At the DFT (LDA) level, TaNbO5 in Immm (4.5 GPa) shows a calculated min. direct gap of 1.979 eV.

According to GW (G0W0@PBEsol), Al4P3As in P-4m2 has a calculated min. direct gap of 2.155 eV.

At the HSE06@PBE level, Ge4S2SeTe in Pm shows a calculated min. direct gap of 1.207 eV.

At the DFT-PBEsol level, Ga3AlAs4 in Pmm2 shows a calculated min. direct gap of 0.754 eV. Experimentally, Ga0.75Al0.25As (alloy, F-43m) has a band gap of 1.81 eV (film, 300 K, direct, reflectivity).

According to PBE0, BaTi2O5 (barium dititanate) in C2 (-2.4% equibiaxial strain in (100)) has a calculated min. direct gap of 4.754 eV.

At the DFT-PBE level, ZnTiBi2 in P3m1 (-1.2% biaxial strain in the (0001) plane) shows a calculated min. direct gap of 0.737 eV.

At the HSEsol level, YAl3N4 in Pm-3m (with the lattice vectors of ScAl3N4) shows a calculated min. direct gap of 2.881 eV.

At the DFT-HSE06 level, ScInAl2O6 in P-3m1 shows a calculated min. direct gap of 4.554 eV.